First-principles data

When an orthorhombic AlSiP$_{3}$(100) slab in Pnma (8.8 Å slab) is calculated with DFT (PBEsol) (remark: doubtful: the cells may differ in a second way, such as a distortion that only some of them made, so their differences needn't come from the stated change), the surface energy is 0.84 J/m2.

When an orthorhombic GaSrSb(100) slab in Pnma (12.1 Å slab) is calculated with HSE06 hybrid DFT (remark: doubtful: it includes the strain energy of another functional's geometry), the surface energy is 0.79 J/m2.

We ran r²SCAN+D3(BJ) on the (11-20) surface of HgGaSbTe in R3m (4.4 Å film) and found that its surface energy is 0.35 J/m2.

We ran HSE06 hybrid DFT on the (11-20) surface of Ba2MgSn6 in P-3m1 (13.9 Å film) (remark: doubtful: it includes the strain energy of another functional's geometry) and found that its surface energy is 0.51 J/m2.

When a rhombohedral NiRuTa$_{2}$Si$_{2}$(11$\bar{2}$0) slab in R3m (4.1 Å slab) is calculated with HSE06 hybrid DFT (remark: doubtful: it includes the strain energy of another functional's geometry), the surface energy is 2.51 J/m2.

We ran MACE-MPA-0 (machine-learned potential) on a monoclinic In$_{3}$CuAgAu(110) slab in C2/m (14.1 Å slab) and found that its surface energy is 0.46 J/m2.

When a monoclinic IrSiTe(010) slab in P2$_{1}$/c (9.4 Å slab) is calculated with DFT (PBEsol), the surface energy is 1.54 J/m2.

We ran DFT (PBEsol) on a monoclinic Ni$_{2}$Ge$_{3}$O$_{8}$(100) slab in C2/m (4.7 Å slab) and found that its surface energy is 0.52 J/m2.